Simulation summary

HSE06 on r²SCAN geometries predicts that a Zn atom (bonded to 4 O; 1.67 Å from the defect) at an O vacancy (charge 0; the missing O was bonded to 1 In, 1 Ga and 2 Zn; nearest metals Zn at 1.7 Å, Zn at 1.7 Å, Ga at 1.7 Å, In at 2.4 Å and In at 3.4 Å) in a-InGaZnO4 model prepared by cooling at 270 K/ps (remark: such values missed their lab check; a learned potential made the glass; includes a lasting rearrangement of the glass) has a ⁶⁷Zn quadrupolar coupling constant C_Q of -21.6 MHz.